Compound  Symmetry  System  Functional  Remark  ΔHf [eV/atom]
Ti4RuAu  P4/mmm  -  SCAN  doubtful: it includes the strain energy of another functional's geometry  -0.56
Li2CdPbO4  Imma  Imma order with 62% unlike pairs  SevenNet-l3i5 (machine-learned potential)  -  -1.22